First-principles data

We ran the study of doping limits (r2SCAN, against HSE06's band edges) on GeSi$_9$ (space group I$\bar{4}$) and found that its p-type doping limit above the valence-band top is -1.41 eV and its n-type doping limit below the conduction-band bottom is -1.21 eV.